crystal & space group & method & remark & formation energy per atom [eV per atom] \\
\hline
tetragonal Zr2Ir3CuSi4 & P-4m2 & PBEsol & - & -0.8 \\
orthorhombic Cu2CdSnSe3Te & Amm2 & r2SCAN & - & -0.4 \\
tetragonal CuAl8 & I4/mmm & HSE06 & - & 0.0 \\
rhombohedral Sc3VO6 & R3 & PBEsol & - & -3.3 \\
cubic Li2NiIn & F-43m & PBEsol & - & -0.2 \\
tetragonal VSn4 & I-42m & r2SCAN & doubtful: it includes the strain energy of another functional's geometry & 0.1 \\
hexagonal ScAgSi & P-62m & SCAN & doubtful: it includes the strain energy of another functional's geometry & -0.6 \\
Ir5Ni & Amm2 & MACE-MPA-0 (machine-learned potential) & - & 0.1 \\
Cu7Ag & Fm-3m & r2SCAN & - & 0.1 \\
tetragonal AgCo2AlTe4 & I-42m & vdW-DF-cx & not the ground state; doubtful: it includes the strain energy of another functional's geometry & 0.1 \\
tetragonal Ca2ReO4 & I4/mmm & PBEsol & - & -2.3 \\
MnPtNi2 & P4/mmm & rMS-RPBEl & doubtful: it includes the strain energy of another functional's geometry & -0.3 \\